First-principles data

dehydroxylated pyrophyllite (Al2Si4O11) in P-1, triclinic by r2SCAN+rVV10 -> m*_DOS,h 6.7 m₀, valence-band effective DOS at room temperature 4.4e+20 cm⁻³, energy separation between the two highest valence bands 0.61 eV
Hg3(SO4)2(OH)2·H2O in C2/c, monoclinic by r2SCAN+rVV10 -> m*_DOS,h 5.7 m₀, valence-band effective DOS at room temperature 3.5e+20 cm⁻³, energy separation between the two highest valence bands 0.00 eV
Tl2(HF2)F in Immm, orthorhombic by r2SCAN+rVV10 -> m*_DOS,h 4.1 m₀, valence-band effective DOS at room temperature 2.1e+20 cm⁻³, energy separation between the two highest valence bands 0.77 eV
C6H16I4N2Pb in P21/c, monoclinic by r2SCAN+rVV10 -> m*_DOS,h 0.95 m₀, valence-band effective DOS at room temperature 2.3e+19 cm⁻³, energy separation between the two highest valence bands 0.43 eV
SrPb2O2Cl2 in C2/m, monoclinic by r2SCAN+rVV10 -> m*_DOS,h 5.2 m₀, valence-band effective DOS at room temperature 3e+20 cm⁻³, energy separation between the two highest valence bands 0.62 eV
Na2AgCeBr8 in P-1 by r2SCAN+rVV10 -> m*_DOS,h 8.6 m₀, valence-band effective DOS at room temperature 6.3e+20 cm⁻³, spacing between the uppermost valence band and the next one of like spin 0.21 eV
As2Se3 in P-1 by r2SCAN+rVV10 -> m*_DOS,h 1.3 m₀, valence-band effective DOS at room temperature 3.7e+19 cm⁻³, energy separation between the two highest valence bands 0.27 eV
Pt2SnO6 in C2/m, monoclinic by r2SCAN+rVV10 -> m*_DOS,h 6.6 m₀, valence-band effective DOS at room temperature 4.2e+20 cm⁻³, energy separation between the two highest valence bands 0.54 eV